1. LaMgIr₂Ge₂ (#164): r2SCAN interband imaginary permittivity ε″ at 0.5 eV 46, interband imaginary permittivity ε″ at 0.75 eV 25, interband imaginary permittivity ε″ at 1 eV 13, interband imaginary permittivity ε″ at 1.25 eV 11, interband imaginary permittivity ε″ at 1.5 eV 15, interband imaginary permittivity ε″ at 2 eV 17